Calculated properties

cubic MgPdZnZr [#216] was studied in PET-OMat-S (machine-learned potential) (remark: without LO-TO splitting), where its ω_max(Γ) equals 250 1/cm. Within DFT (PBEsol), trigonal Al2C2Ta3Zr [#156] (remark: without LO-TO splitting) is found to have an ω_max(Γ) of 669 1/cm. tetragonal Pd5ScZn4 [#123] was studied in DFT (PBEsol) (remark: without LO-TO splitting), where its ω_max(Γ) equals 263 1/cm. Within DFT (PBEsol), Ti3W2Zn [P4/mmm] (remark: without LO-TO splitting) is found to have an ω_max(Γ) of 282 1/cm. hexagonal Ni3Ta2Zn [#194] was studied in SevenNet-0 (machine-learned potential) (remark: without LO-TO splitting), where its ω_max(Γ) equals 349 1/cm. Within DFT-LDA, tetragonal BCrZr [#129] (remark: without LO-TO splitting) is found to have an ω_max(Γ) of 561 1/cm. Within PET-OMat-S (machine-learned potential), tetragonal MnSc2Si2Ti [#115] (remark: without LO-TO splitting) is found to have an ω_max(Γ) of 368 1/cm. Within DFT (PBEsol), trigonal CoNi3Pd4 [#156] (remark: without LO-TO splitting) is found to have an ω_max(Γ) of 293 1/cm.